We ran DFT-r2SCAN on La<sub>5</sub>Co<sub>2</sub>In in No. 71 (remark: elastically unstable) and found that its density ρ is 6.80 g/cm3.

We ran DFT-r2SCAN on Ag<sub>2</sub>Cr<sub>2</sub>SnS<sub>6</sub> in No. 12 and found that its density ρ is 4.26 g/cm3.

We ran DFT-r2SCAN on LaPd<sub>5</sub>P<sub>2</sub> in No. 71 (remark: elastically unstable) and found that its density ρ is 8.99 g/cm3.

We ran DFT-r2SCAN on Rb<sub>2</sub>CuFe(CN)<sub>6</sub> in No. 139 and found that its density ρ is 2.71 g/cm3.

When YSc5Pd4 in P4/mmm is calculated with DFT-r2SCAN, the density ρ is 6.12 g/cm3.

We ran DFT-r2SCAN on Bi<sub>5</sub>Ge<sub>2</sub>O<sub>12</sub> in No. 12 and found that its density ρ is 8.68 g/cm3.

We ran DFT-r2SCAN on Ba2Sr3CaMg2Si4O16 in Pm and found that its density ρ is 4.56 g/cm3.

When CaWF<sub>6</sub> in No. 148 is calculated with r2SCAN+U (remark: elastically unstable), the density ρ is 4.23 g/cm3.

Experiment gives Mo3B2 (tetragonal, P4/mbm) a density of 9 g/cm³. We ran DFT-r2SCAN on Mo3B2 in Immm (remark: elastically unstable) and found that its density ρ is 8.88 g/cm3.

We ran r2SCAN+U on Ba<sub>4</sub>MnTaO<sub>8</sub> in No. 65 (remark: elastically unstable) and found that its density ρ is 6.82 g/cm3.

When Pt<sub>2</sub>AuGe<sub>4</sub> in No. 12 is calculated with DFT-r2SCAN (remark: elastically unstable), the density ρ is 11.3 g/cm3.

When In<sub>4</sub>Ga<sub>2</sub>Bi in No. 65 is calculated with DFT-r2SCAN (remark: elastically unstable), the density ρ is 7.51 g/cm3.

When Zr<sub>3</sub>Cu<sub>4</sub>Sn<sub>4</sub> in No. 71 is calculated with DFT-r2SCAN, the density ρ is 8.14 g/cm3.

We ran DFT-r2SCAN on PdPt2Ag4 in R-3m and found that its density ρ is 13.3 g/cm3.

When cubic LaTiO3 in Pm-3m is calculated with r2SCAN+U, the density ρ is 6.34 g/cm3.

When LaGaGe in I41md is calculated with DFT-r2SCAN, the density ρ is 6.65 g/cm3.

We ran DFT-r2SCAN on LaIrGa in P-62m and found that its density ρ is 10.6 g/cm3.

We ran DFT-r2SCAN on Mg<sub>5</sub>NiPd<sub>6</sub> in No. 71 (remark: elastically unstable) and found that its density ρ is 7.51 g/cm3.

We ran r2SCAN+rVV10 on La2GeBi in Cmcm and found that its density ρ is 7.30 g/cm3.

When Sr6Co5O15 in C2 is calculated with r2SCAN+U, the density ρ is 5.39 g/cm3.

When CaAu2F12 in P-4m2 is calculated with r2SCAN+rVV10, the density ρ is 4.70 g/cm3.

We ran DFT-r2SCAN on ScPt5B in P4/mmm (remark: elastically unstable) and found that its density ρ is 16.8 g/cm3.

We ran DFT-r2SCAN on Zn<sub>2</sub>Ga<sub>4</sub>Sn in No. 12 and found that its density ρ is 6.79 g/cm3.

When AgS in P63/mmc is calculated with DFT-r2SCAN, the density ρ is 5.25 g/cm3.